First-principles data

compound	symmetry	system	theory	remark	result
GaBNP	Pmn2$_1$, orthorhombic	-	r²SCAN	-	lattice constant a 3.194 Å; cell parameter along the b axis 5.544 Å; cell length c 5.287 Å
Cu$_8$SbAs$_3$	Amm2, orthorhombic	Sn-on-As substitution (site 1 of 2), 1-in-6 replacement	GGA-PBE	-	near-Fermi-level density of states (DOS, window half-width ≈ 0.4 eV) 0.320 states/eV per atom
Al$_5$P$_3$As$_2$(100) surface	Imm2, orthorhombic	film 3.9 angstroms in thickness	HSE06@PBE	-	E$_{vac}$ − E$_{CBM}$ 3.48 eV
TiOBr	Pmmn, orthorhombic	sheet, N = 2 layers	rev-vdW-DF2	doubtful	cleavage energy E$_{cl}$ 0.23 J/m^2